First-principles data

amorphous SiO2 with 4.1 OH per nm², reaction Mo(cht)(CO)3 → Mo(cht)(CO)2* + CO (Mo(cht)(CO)3 = tricarbonyl(cycloheptatriene)molybdenum) at a full inhibitor layer of trimethoxy(propyl)silane (bound by Si(nPr)(OMe)3 + H* → SiC5H13O2* + CH4O; 2.8 per nm²), 1.45 nm² cell, gas at 10 Pa / transition-state theory on optB88-vdW//r2SCAN+rVV10 (remark: not checked against measurements; a structure isn't fully relaxed; from a constrained structure, not a true saddle; one patch of a glass that a learned potential made; the final products' energy is unknown; the slab has a lower form; with estimated vibrations) / log10(r_net / s⁻¹) per site at 150 °C, competing reactions neglected -50.5 / log10(r_net / s⁻¹) per site at 250 °C, competing reactions neglected -41.1 / log10(r_net / s⁻¹) per site at 350 °C, competing reactions neglected -34.7